First-principles data

r2SCAN with semicore states run on non-crystalline In–Ga–Zn oxide with [In]:[Ga]:[Zn] = 2:2:1, Ga atom (bonded to 4 O at 1.83 to 1.86 Å) (the 3rd highest in coupling of 3 such), no defects, quench #8 (remark: such values missed their lab check; a learned potential made the glass) finished: ⁷¹Ga quadrupole coupling constant (C_Q) = -10.4 MHz
RPBE//r2SCAN+rVV10 run on bare W(110), reaction Hf(OtBu)4 → Hf(OtBu)3* + OtBu* (Hf(OtBu)4 = tetrakis(tert-butoxo)hafnium), 1.48 nm² cell (remark: not checked against measurements) finished: reaction energy before product desorption, relative to the separated reactants, with the surface annealed = 0.74 eV
LC-ωPBE-D3(BJ)/SMD//B3LYP-D4 with no outer waters run on aqueous conversion of [Cu(H2O)6]²⁺ (octahedral, doublet) to [Cu(H2O)5]²⁺ (square pyramidal, doublet), balanced with H2O(l) (remark: not checked against measurements) finished: ΔG°(25 °C) = -0.2 kJ mol⁻¹
r2SCAN+rVV10 run on amorphous Si3N4 surface with 4.3 NH2 nm⁻² and 4.3 NH nm⁻², reaction N-H* + Hf(NMe2)4 → N-Hf(NMe2)3* + HNMe2 (Hf(NMe2)4 = tetrakis(dimethylamido)hafnium) at a full inhibitor layer of acetylacetone (enol) (bound by Hacac + NH2* → C5H7O2* + NH3; 3.4 per nm²), less one molecule per cell,, 1.16 nm² supercell (remark: one patch of a glass that a learned potential made; the slab has a lower form) finished: qB(reacting Hf, TS) from Bader charge analysis = 2.42 e
rev-vdW-DF2 run on bond cleavage in CH3NH* yielding CH2NH* + H* on ε-TaN(10-11) terminated by N atoms finished: carbon-hydrogen distance in the activated complex (bond being broken) = 1.57 Å, abs(ν_imag) at the TS, rigid slab = 900 cm-1, net Bader charge of the adsorbate at the transition state = -0.81 e, ZPE correction to Ea,fwd = -0.14 eV
r2SCAN on PBEsol geometries run on Al3Ni (space group Pnma), antisite disorder, long-range order parameter 0.00, where 1 is ordered and 0 random (remark: the lattice partly rebuilt itself on relaxing; a cell changed shape, which a film might not allow) finished: estimated relative weight of Al states in the Fermi-level PDOS = 34 %, estimated relative weight of Ni states in the Fermi-level PDOS = 66 %
ωB97M-V//ωB97X-D3(BJ) run on gas-phase dissociation TMCTS⁺ → C4H15O4Si4⁺ (SMILES C[Si]1O[SiH](C)O[SiH](C)O[SiH](C)O1) + H, parent molecule: 2,4,6,8-tetramethylcyclotetrasiloxane (remark: not checked against measurements) finished: E_diss at 0 K = 0.35 eV
r2SCAN+rVV10//rev-vdW-DF2 run on elementary step POF3* + * → PF3* + O* on Ru(0001) (remark: the same calculation in rev-vdW-DF2 missed its lab check) finished: transition-state energy relative to the adsorbed reactant = 0.02 eV, apparent activation barrier, referenced to the gas-phase reactant = -1.04 eV
HSE06 ΔSCF on r2SCAN geometries run on amorphous-phase InGaZnO4, In atom (with a share of the trapped electrons; neighbours O at 2.04, 2.19 and 2.22 Å; nearest metal Ga at 2.63 Å; 2.53 Å from the defect) at an O vacancy holding one H (charge -1; as H on metal; the missing O was bonded to 1 In and 3 Ga; nearest metals Ga at 2.0 Å, Ga at 2.2 Å, Ga at 2.5 Å, In at 2.5 Å and In at 2.9 Å) (remark: not checked against measurements; a learned potential made the glass; metals trap two of the electrons, and in HSE06 such forms are almost never as stable as charge +1; without the cell's charged background, about 0.2 eV higher per unit of positive charge) finished: In 3d core-level binding energy shift relative to the In average in the defect-free film = 0.14 eV
HSE run on tetragonal perovskite O3PbTi, yttrium-for-lead substitution (Y_Pb) (remark: a further charge may be stable; this method missed its lab check) finished: max. stable charge state q = 1 e, lowest stable defect charge state = 0.00 e
RPBE//rev-vdW-DF2 run on the reaction SiH2OCH(CH3)2* → CH3CH(CH3)O* + SiH2* on Si-terminated C49-TiSi2(021) (axes a < c < b) finished: transition-state energy relative to the adsorbed reactant = 0.49 eV
transition-state theory on r2SCAN+rVV10 run on amorphous SiO2 with 4.1 OH/nm², reaction O-H* + Ru(EtCp)2 → O-Ru(EtCp)* + EtCpH (Ru(EtCp)2 = bis(ethylcyclopentadienyl)ruthenium) at a full inhibitor layer of acetylacetone (enol) (bound by Hacac → C5H7O2* + H*; 0.7 per nm²), 1.45 nm² supercell, gas pressure 10 Pa (remark: not checked against measurements; one patch of a glass that a learned potential made; the slab has a lower form; with estimated vibrations) finished: log10 of the desorption rate constant of the gaseous product in s⁻¹ at 250 °C = -2.3, log10 of the forward rate per site in s⁻¹ at 250 °C, ignoring the reverse reaction = -13.0
HSE run on polar-face SiO2/4H-SiC interface model 3, Si atom (bonded to 3 O at 1.67 to 1.78 Å and 2 C at 1.95 to 2.09 Å; bonded to the added C; 1.2 Å into the amorphous SiO2 from the interface at the C face (000-1) of 4H-SiC) at interstitial C (charge -1; spin moment 1 μB; 0.4 Å into the amorphous SiO2 from the interface at the C face (000-1) of 4H-SiC) in a stack (remark: one small model of the interface; a lower structure may be missing) finished: ground-state Si partial charge from intrinsic atomic orbitals = 1.47 e
PBEsol on r2SCAN+rVV10 geometries run on a free-standing (111) film of 5 cation layers cut from polar orthorhombic (Pca21) HfO2, polar axis c, at -1.5% biaxial strain, bare (remark: not checked against measurements) finished: relative energy of the identically strained bulk counterpart (unstrained monoclinic P21/c bulk taken as zero) = 80.0 meV per cation, vacuum level difference between the polar faces (positive minus negative) = -2.22 eV
ωB97X-D3(BJ) run on gaseous AlMe2I, name: iododimethylaluminium finished: Al partial atomic charge (Hirshfeld) = 0.53 e, Hirshfeld charge on each CH3 ligand = -0.17 e, I partial atomic charge (Hirshfeld) = -0.19 e
LAK run on orthorhombic Ca4Ge3Ni4 (space group Cmcm), r2SCAN-optimized geometry with lattice parameters a < b < c finished: product of bulk resistivity and electron mean free path for current along a, with constant mean free path = 11.0 ×10⁻¹⁶ Ω m², b-axis ρ₀λ figure of merit in the constant-mean-free-path approximation = 178 ×10⁻¹⁶ Ω m², ρλ along the c axis at constant λ = 22.9 ×10⁻¹⁶ Ω m², ρ0λ from the directionally averaged conductivity in the constant-mean-free-path approximation = 21.4 ×10⁻¹⁶ Ω m²
HSE run on an N dangling bond (backed by two Si) near the interface of Si3N4 on the polar faces of Al0.25Ga0.75N, 5.2 Å into the amorphous Si3N4 from interface 1, the metal face, (0001), of Al0.25Ga0.75N against Si3N4, total charge 0, reaction: N• + H2 → N-H + H (remark: one path at one site in one model; not checked against measurements) finished: ETS − EIS = 0.67 eV, energy of the transition state relative to the final state = 0.84 eV, ΔE_rxn = -0.17 eV
ωB97X-D3(BJ) run on transition state for gas-phase ligand exchange between Si(CH3)4 and Zn(C2H5)2 to give Si(CH2CH3)(CH3)3 and Zn(C2H5)(CH3), reaction path with 2S+1 = 1 finished: modulus of the imaginary frequency ω‡ = 253 cm-1, silicon–zinc interatomic distance for the additional bond joining the reactants = 2.48 Å, Si-Zn MBO (additional reactant–reactant bond) = 0.27, total Hirshfeld charge of the reactant 1 fragment = -0.09 e
ωB97M-V//r2SCAN+rVV10 run on otherwise H-covered Si(001)-2×1, with its top two layers of Ge, reaction Cl* + H* → HCl(g) (recombinative desorption; both atoms leave one Ge atom) with both atoms from the first of two neighbouring top atoms that aren't dimerised (GeH-Cl and GeH-H), 2.36 nm² surface cell (remark: not checked against measurements) finished: reaction energy ΔEr to the isolated products = 1.51 eV, reaction energy ΔE before by-product desorption, products adsorbed = 1.36 eV, ΔE_des of the gaseous product = 0.16 eV
rev-vdW-DF2//r2SCAN+rVV10 run on H2O2 adsorbed on Si(100)-(2×1), with one NH2 and one H on each dimer, and every NH2 on the same side of the row, coverage 0.85 per nm², reacted: split into OH2 (unbound) and O (on Si), 1 O-O and 1 O-H bonds opened and 1 O-H bond formed (remark: not checked against measurements; other products may be lower) finished: E_ads for reactive adsorption from the gas phase (negative if exothermic) = -5.65 eV
PBEsol ΔSCF on r2SCAN geometries run on orthorhombic Hf0.5Zr0.5O2 between W(001) electrodes with 6.0 more O per nm², O atom (bonded to 2 Zr at 2.10 to 2.33 Å and 2 Hf at 2.15 to 2.20 Å; 4.1 Å into the orthorhombic Hf0.5Zr0.5O2 from the electrode's outer plane that the polarization points towards) in a stack (remark: atoms' shifts narrowly missed their lab check; one small model of the interface; the stack has a lower, rebuilt form; the shift's zero is unsure by a few tenths of an eV) finished: O 1s core-electron binding-energy shift ΔEb against the average of the orthorhombic Hf0.5Zr0.5O2 region 3–5.5 Å from the metal = 0.31 eV, initial-state part of the O 1s shift (relative to the mean line 3 to 5.5 Å from the metal in the orthorhombic Hf0.5Zr0.5O2) = 0.26 eV, final-state (screening) part of the O 1s shift (relative to the mean line 3 to 5.5 Å from the metal in the orthorhombic Hf0.5Zr0.5O2) = 0.05 eV
rev-vdW-DF2 run on Ni2Si (space group Pnma), (102) surface, outer planes as cut: Ni/Ni/Ni2/Ni2 at depths of 0.0/0.5/0.9/1.2 Å, axes: 5.0 × 3.7 × 7.0 Å (remark: not checked against measurements) finished: surface energy γ (at mid-range chemical potentials) = 3.09 J m-2, surface energy γ (Si-poor limit) = 2.79 J m-2, surface energy γ (Si-rich limit) = 3.39 J m-2
DFT-LDA run on parallel H-MoTe2 homobilayer along the lateral displacement pathway from AbA BcB to AbA CaC, 0.5 GPa out-of-plane compression, bottom-to-top site notation, anions capitalized (remark: not checked against measurements) finished: lattice constant a (taken from the isolated layer and kept fixed) = 3.465 Å, Δ(V_vac,top − V_vac,bottom) = 155.9 mV, switchable 2D polarisation (half the magnitude of the change in vertical dipole per unit area) = 0.690 pC/m, energy barrier to lateral sliding of the layers = 32.23 meV per unit cell, interlayer sliding barrier per unit area = 3.100 meV/Å², max. interlayer shear stress = 791 MPa
r²SCAN run on amorphous In-Ga-O with In:Ga = 1:5, Ga atom (bonded to 4 O at 1.80 to 1.89 Å), no defects, quench #1 (remark: such values missed their lab check; a learned potential made the glass) finished: ⁷¹Ga quadrupole coupling constant (C_Q) = 20.3 MHz, ηQ = 0.74